Crystal & Symmetry & Case & Method & Result & measured \\
\hline
TaPt2S4Te2 & No. 12 & (001) in-plane biaxial strain of +4.5% & DFT (r2SCAN) & density of states within about 0.2 eV of the Fermi level 0.493 states/eV per atom; energy relative to the unstrained cell 38.78 meV/atom; mean in-plane stress, positive in tension 5.760 GPa & - \\
PtTe & No. 166 & - & r²SCAN+D3(BJ) & density of states within about 0.2 eV of the Fermi level 0.440 states/eV per atom; mean Fermi velocity 8.420 10⁵ m/s & - \\
La4As2SbBi & No. 10 & uniaxial strain ε = -1.2% along [100] & DFT (r2SCAN) & density of states within about 0.2 eV of the Fermi level 0.081 states/eV per atom; energy relative to the unstrained cell 1.188 meV/atom; uniaxial stress, positive in tension -0.922 GPa & - \\
Hf2PdAs4 & No. 115 & shear strain of +0.75% between the [110] and [001] directions & DFT (r2SCAN) & density of states within about 0.2 eV of the Fermi level 0.342 states/eV per atom; energy relative to the unstrained cell 0.193 meV/atom; shear stress 0.446 GPa & - \\
Ni2AuSn4 & No. 166 & at p = 2.5 GPa & WC & density of states within about 0.2 eV of the Fermi level 0.370 states/eV per atom & - \\
YCr2Si2 & I4/mmm & +2% biaxial strain in the (001) plane & TM & density of states within about 0.2 eV of the Fermi level 0.482 states/eV per atom; largest spin moment on one atom 2.405 μB; energy relative to the unstrained cell 8.895 meV/atom; mean in-plane stress, positive in tension 4.246 GPa & - \\
body-centered cubic wolfram & - & uniaxial strain ε = -1% along [110] & DFT (r2SCAN) & density of states within about 0.2 eV of the Fermi level 0.391 states/eV per atom; mean Fermi velocity 8.457 10⁵ m/s; energy relative to the unstrained cell 2.397 meV/atom; uniaxial stress, positive in tension -4.636 GPa & - \\
ZrTe2 (zirconium(IV) telluride) & No. 186 & - & OFR2 & density of states within about 0.2 eV of the Fermi level 0.283 states/eV per atom & - \\
CaCrRh2 & No. 123 & - & hybrid DFT (HSE06) & density of states within about 0.2 eV of the Fermi level 0.454 states/eV per atom; spin polarisation near the Fermi level 32.68 %; largest spin moment on one atom 3.051 μB & - \\
LuNi4Ga2Al & R-3m & +1% biaxial strain in the (10-10) plane, other dimensions held & DFT (PBEsol) & density of states within about 0.2 eV of the Fermi level 0.497 states/eV per atom; energy relative to the unstrained cell 2.384 meV/atom; mean in-plane stress, positive in tension 2.746 GPa & - \\
NbMoMgC & P-3m1 & - & HSEsol & density of states within about 0.2 eV of the Fermi level 0.487 states/eV per atom & - \\
V7Pt & I4/mmm & - & DFT (PBEsol) & density of states within about 0.2 eV of the Fermi level 0.722 states/eV per atom & - \\
NiIr5 & No. 65 & (001) in-plane biaxial strain of -1% & DFT (r2SCAN) & density of states within about 0.2 eV of the Fermi level 1.252 states/eV per atom; energy relative to the unstrained cell 4.881 meV/atom; mean in-plane stress, positive in tension -5.651 GPa & - \\
IrHgTe4 & No. 10 & - & rev-vdW-DF2 & density of states within about 0.2 eV of the Fermi level 0.472 states/eV per atom & - \\
MoIrCo & No. 11 & - & DFT (r2SCAN) & density of states within about 0.2 eV of the Fermi level 0.830 states/eV per atom; shear modulus (Hill average) 147.5 GPa; Young's modulus (Hill average) 382.3 GPa; Poisson's ratio (Hill average) 0.296; longitudinal speed of sound in a polycrystal 5.924 km/s; transverse speed of sound in a polycrystal 3.189 km/s & - \\
Heusler MnCo2Si & Fm-3m & - & PBEsol+SOC & density of states within about 0.2 eV of the Fermi level 0.300 states/eV per atom; largest spin moment on one atom 2.930 μB; largest orbital moment on one atom, in size 0.027 μB & ordered moment 3.6 μB (L21, for Mn) \\